Computed values

| compound | space group | theory | density of states at the Fermi level [per eV per atom] |
|---|---|---|---|
| SmPd2Ge2 | I4/mmm | DFT (r2SCAN) | 0.47 |